DFT results

| Formula | Space group | Case | Theory | Result |
|---|---|---|---|---|
| wolframite-type ScTaO4 | P2/c | +1% uniaxial strain along [100] | DFT-r2SCAN | longest center-to-vertex distance in the Sc coordination polyhedron 2.181 Å; mean transverse normal strain -0.394 % |
| orthorhombic Sc2InN3 | Immm | ε_[100] = +3%, uniaxial | DFT-r2SCAN | longest center-to-vertex distance in the Sc coordination polyhedron 2.320 Å; mean transverse normal strain -0.591 % |
| Sc3GaN4 | Pmmm | +2.4% biaxial strain in the (010) plane | DFT-r2SCAN | longest center-to-vertex distance in the Sc coordination polyhedron 2.298 Å; ε_⊥ (normal to the (010) plane) -1.561 % |
| monoclinic Sc2S3 | C2/m | ε_[010] = -0.75%, uniaxial | DFT-r2SCAN | longest center-to-vertex distance in the Sc coordination polyhedron 2.726 Å; mean transverse normal strain 0.181 % |